Calculated properties

crystal & space group & theory & result \\
\hline
monoclinic NaFeTi₃O₈ & Cm, #8 & r2SCAN+U & CBM effective mass 9.70 m_0 \\
orthorhombic SrCuF₄ & Cmc2₁, #36 & r2SCAN+U & average Bader charge of Sr 1.75 e; average Bader charge of Cu 1.44 e; average Bader charge of F -0.80 e \\
triclinic BaCu(CO₃)₂ & P-1, #2 & r2SCAN & stiffness matrix element C11 184 GPa; stiffness matrix element C12 52.1 GPa; stiffness matrix element C13 50.6 GPa; stiffness matrix element C22 60.3 GPa; stiffness matrix element C23 31.9 GPa; stiffness matrix element C33 56.5 GPa \\
hexagonal Y₃HfSb₅ & P6₃/mcm, #193 & r2SCAN+rVV10 & real part of the relative permittivity at 633 nm 7.1; ε2 at 633 nm 25 \\
orthorhombic Ti₃NiRh₂GaAl₂ & Amm2, #38 & r2SCAN & formation energy per atom -0.8 eV/atom \\
trigonal SrRhCuH₆ & P312, #149 & r2SCAN & CBM effective mass 0.73 m_0 \\
orthorhombic KBe₂AsH₂ & Cmcm, #63 & r2SCAN & electron DOS effective mass 0.77 m_0; effective conduction band density of states (300 K) 1.7e+19 per cm³; energy distance from the lowest conduction band to the next 0.59 eV; effective hole mass 0.94 m_0; DOS effective mass m*_DOS (holes) 1.1 m_0; effective density of states in the valence band at 300 K 2.8e+19 per cm³ \\
monoclinic AuGeSiP₃ & Cm, #8 & r2SCAN & bulk modulus 94 GPa \\